copper gold gallium selenide (CuAuGa2Se4) [I-42m]; r²SCAN; modulus of the gold nuclear quadrupole coupling e²Qq/h 60.8 MHz; max. NQR freq. (Au) 30.4 MHz
Cs2HgIn2Br6 [P-1]; r2SCAN+rVV10; modulus of the mercury nuclear quadrupole coupling e²Qq/h 68.6 MHz; max. NQR freq. (Hg) 37.2 MHz
La-Pt-Ag-Au compound La4PtAgAu2 [R-3m]; r²SCAN; modulus of the gold nuclear quadrupole coupling e²Qq/h 47.0 MHz; max. NQR freq. (Au) 23.5 MHz
lanthanum iridium indium germanide (La3IrIn3Ge2) [P-62m]; r²SCAN; modulus of the iridium nuclear quadrupole coupling e²Qq/h 140 MHz; max. NQR freq. (Ir) 69.9 MHz
praseodymium magnesium iridium oxide (Pr2MgIrO6) [P21/c]; r²SCAN; modulus of the iridium nuclear quadrupole coupling e²Qq/h 565 MHz; max. NQR freq. (Ir) 284 MHz
Sr-La-Ir compound SrLa2Ir9 [R-3m]; r²SCAN; modulus of the lanthanum nuclear quadrupole coupling e²Qq/h 9.94 MHz; max. NQR freq. (La) 2.13 MHz
rubidium mercury plutonium sulfide (RbHgPuS3) [Cmcm]; r2SCAN+rVV10; modulus of the mercury nuclear quadrupole coupling e²Qq/h 244 MHz; max. NQR freq. (Hg) 123 MHz
calcium palladium gold nitride (Ca2PdAuN) [P4/mmm]; r²SCAN; modulus of the gold nuclear quadrupole coupling e²Qq/h 75.9 MHz; max. NQR freq. (Au) 38.0 MHz